First-principles data

When a Zn atom (bonded to 4 O; 3.07 Å from the defect) at interstitial H (charge +1; as a hydroxyl; nearest metals Zn at 2.3 Å, Zn at 2.4 Å, Ga at 2.8 Å, Zn at 3.1 Å and Ga at 3.2 Å) in amorphous In-Ga-Zn-O (In:Ga:Zn = 1:1:2) is calculated with r²SCAN (remark: such values missed their lab check; a learned potential made the glass), the C_Q(⁶⁷Zn) is 50.5 MHz and the asymmetry η_Q of the quadrupole coupling tensor is 0.43.

We ran LAK on r2SCAN geometries on a Zn atom (with a share of the trapped electrons; neighbours O at 2.03, 2.09 and 2.36 Å; nearest metal Zn at 2.40 Å; 2.82 Å from the defect) at an O vacancy holding one H (charge -1; as H on metal; the missing O was bonded to 2 Ga and 2 Zn; nearest metals Ga at 1.7 Å, Zn at 2.1 Å, Ga at 2.3 Å, Zn at 2.4 Å and Zn at 2.8 Å) in amorphous Ga-Zn-O with Ga:Zn = 1:1 (remark: such values missed their lab check; a learned potential made the glass; it may ionize in a larger cell; metals trap two of the electrons) and found that its C_Q(⁶⁷Zn) is 38.8 MHz and its asymmetry η_Q of the quadrupole coupling tensor is 0.36.

We ran r²SCAN on a Zn atom (bonded to 4 O; to 5 O without the defect; 3.76 Å from the defect) at interstitial H (charge -1; as a hydroxyl; nearest metals In at 2.4 Å, Ga at 2.5 Å, Ga at 2.7 Å, In at 2.8 Å and In at 2.8 Å) in amorphous In-Ga-Zn-O (In:Ga:Zn = 1:4:1) (remark: such values missed their lab check; a learned potential made the glass; metals trap two of the electrons, and in HSE06 such forms are almost never as stable as charge +1; includes a lasting rearrangement of the glass) and found that its C_Q(⁶⁷Zn) is 13.1 MHz and its asymmetry η_Q of the quadrupole coupling tensor is 0.42.

We ran HSE06 on r2SCAN geometries on a Zn atom (bonded to 5 O; to 4 O without the defect; 3.49 Å from the defect) at an O vacancy holding one H (charge -1; as H on metal; the missing O was bonded to 1 In, 1 Ga and 2 Zn; nearest metals Ga at 1.5 Å, Zn at 1.9 Å, In at 2.0 Å, Zn at 2.7 Å and Zn at 2.8 Å) in amorphous In-Ga-Zn oxide (In:Ga:Zn = 5:1:6) (remark: such values missed their lab check; a learned potential made the glass; it may ionize in a larger cell; metals trap two of the electrons, and in HSE06 such forms are almost never as stable as charge +1) and found that its C_Q(⁶⁷Zn) is 15.7 MHz.